Computed values

crystal, space group, case, theory, remark, result
breakdown of Ir(CH2CHCH2)2 already adsorbed on iridium (111) into Ir(CH2CHCH2)* and CH2CHCH2*, -, -, harmonic transition-state theory on rev-vdW-DF2, this method missed its lab check on barriers; the saddle is mainly another motion than the bond's breaking, "log10(k_1/s⁻¹), forward step, T = 200 °C 7.2; log10(k_1/s⁻¹), forward step, T = 300 °C 8.2; log10(k_1/s⁻¹), forward step, T = 400 °C 8.9; log10 of the reverse rate coefficient in s⁻¹ per surface site at 300 °C, for unit coverages of the reacting species 5.4"
gas-phase reaction AsEt3 + NH3 → AsEt2(NH2) + C2H6, -, -, ωB97M-V//PBE0-D3(BJ), not checked against measurements, "molar enthalpy of reaction, Δ_rH_m, at 298 K -6.5 kJ mol⁻¹; ΔG (298 K, 1 bar) -10 kJ mol⁻¹; ΔG (500 K, 1 bar) -13 kJ mol⁻¹; ΔG (700 K, 1 bar) -17 kJ mol⁻¹"
amorphous In-Zn mixed oxide with a molar In-to-Zn ratio of 1:5, -, "O atom (neighbours Zn at 1.92 Å (which has 5 O), Zn at 1.93 Å (4 O), Zn at 1.95 Å (4 O), Zn at 2.06 Å (5 O)), defect-free, melt-quenched sample 1", LAK ΔSCF on r2SCAN geometries, not checked against measurements; a learned potential made the glass, core-electron binding energy shift ΔCEBE of O 1s from the O mean in the defect-free film -0.56 eV
CH2 adsorbed on amorphous SiO2 with 4.1 OH per nm², -, "coverage 0.69 per nm², intact", ωB97M-V//r2SCAN+rVV10, "the same calculation in r2SCAN+rVV10 missed its lab check; one small patch, and a learned potential made the glass; the surface is metastable, as it has a lower form; at best metastable, as a reacted form is lower in r2SCAN+rVV10", binding energy to the surface (negative if bound) -0.17 eV
amorphous InGaZnO4, -, "Ga atom (bonded to 5 O; to 4 O without the defect; 2.41 Å from the defect) at interstitial H (charge +1; as a hydroxyl; nearest metals Ga at 2.4 Å, In at 2.6 Å, Ga at 2.8 Å, Ga at 2.9 Å and Zn at 3.0 Å)", r2SCAN, "not checked against measurements; a learned potential made the glass; includes a lasting rearrangement of the glass; without the cell's charged background, about 0.2 eV higher per unit of positive charge; with the core hole its sign may differ", initial-state Ga 1s core-level binding energy shift relative to the Ga average in the defect-free film 0.28 eV; initial-state ΔBE(Ga 1s) vs. the same atom without the defect -0.04 eV
Ce-doped tetragonal Hf0.5Zr0.5O2 (P42/nmc) with 12.5% of the cation sites substituted, -, "coherent with the (001) plane of the polar phase at -2% biaxial strain, in its own most stable orientation, one SQS supercell (Hf14Zr14Ce4O64)", r2SCAN+rVV10, not checked against measurements, orientationally averaged ε_∞ 5.21
rutile TiO2 with 2 Y for Ti and 1 Mo for Ti in 8 formula units, -, "lowest arrangement found, stress-free, space group Imm2, the ideal rutile cell's axes a ≤ b", r2SCAN+rVV10, "not checked against measurements; the cell is polar, so this may be a frozen ferroelectric's response; undoped rutile TiO2 comes out much too soft; includes local shifts around the defects", P_ion (formal charges) 16.0 μC/cm2
amorphous In-Ga-Zn oxide (In:Ga:Zn = 10:1:1), -, "In atom (neighbours O at 2.15, 2.16, 2.18, 2.22 and 2.61 Å; H at 1.90 Å; nearest metal In at 3.06 Å; 1.9 Å from the defect) at an O vacancy holding one H (charge +1; as H on metal; the missing O was bonded to 3 In; nearest metals In at 2.1 Å, In at 2.3 Å, In at 2.4 Å, In at 2.9 Å and Zn at 3.2 Å)", LAK ΔSCF on r2SCAN geometries, "not checked against measurements; a learned potential made the glass; without the cell's charged background, about 0.2 eV higher per unit of positive charge", core-electron binding energy shift ΔCEBE of In 3d from the In mean in the defect-free film 0.66 eV
gaseous YEtCl, -, name: chloro(ethyl)yttrium, ωB97M-V//ωB97X-D3(BJ), not checked against measurements, adiabatic electron affinity 1.19 eV
"C_i defect in an MIM stack, Mo(110)/a-Al2O3/Mo(110)", -, "interface #1, 1.3 Å from the electrode's outermost atomic layer, 8.9×10¹³/cm²", HSE06, one site in one model; includes a wider rearrangement of the stack; another form of the defect shifts it differently; only its sign was checked against measurements, ΔSBH for electrons (positive = increase in effective work function) -0.24 eV
calcium monosilicide (CaSi), #63, Ca-Si divacancy, r2SCAN + transition-state theory with r2SCAN vibrations, this method missed its lab check on diffusion in compounds; a lower path may exist; uses lower magnetic states in which it wasn't relaxed, "lg D of the migrating defect in the [100] direction (a axis), D in cm² s⁻¹, 300 °C -21.9"
cyclo[CH2CH2CH2CH2CH2]* → cyclo[CH2CH2CH2CH2CH]* + H* on Ni-terminated δ-Ni2Si(100) (axes b < a < c), -, -, optB88-vdW//rev-vdW-DF2, the same calculation in rev-vdW-DF2 missed its lab check, activation barrier relative to the adsorbed reactant 0.96 eV; energy of the activated complex relative to the reactant in the gas phase 0.20 eV